Calculated properties

* rock-salt LaSb (Fm-3m), (001) plane strained biaxially by +0.5%: PBEsol average electron speed at the Fermi level 5.962 10⁵ m/s, strain energy Es 0.813 meV/atom, average of the two in-plane principal stresses (tension taken as positive) 0.749 GPa
* PtNiSi4 (R-3m), at 2 GPa: PBEsol density of states within about 0.2 eV of the Fermi energy 0.321 states/eV per atom
* ordered CdSe0.5Te0.5 (P-3m1): PBEsol ΔEf -0.4 eV atom⁻¹
* V7WCN5 (Amm2), under +1.8% shear between [100] and [010]: r2SCAN computed energy gap 0.0 eV
* AuGaSeTe (R3m): r2SCAN+D3(BJ) volumetric mass density 7.758 g cm⁻³, average nearest-neighbor distance 2.520 Å, a 3.780 Å, unit-cell edge length c 24.56 Å, mean bond length between the Au site and its 4 nearest neighbours 2.642 Å
* ZrSiC2 (Pm): RPBE density of states within about 0.4 eV of the Fermi energy 0.233 states/eV per atom
* WMo3S6Se2 (Cm), external pressure of 6 GPa: r2SCAN+D3(BJ) a 24.29 Å, b-axis lattice constant 3.153 Å, unit-cell edge length c 5.457 Å, volumetric mass density 6.694 g cm⁻³, average nearest-neighbor distance 2.401 Å, shortest Se–neighbor distance in the first coordination shell 2.498 Å
* intermetallic TiCo2Hg (Fm-3m): PBE (remark: without LO-TO splitting) maximum zone-center phonon frequency (no LO-TO splitting) 219 cm-1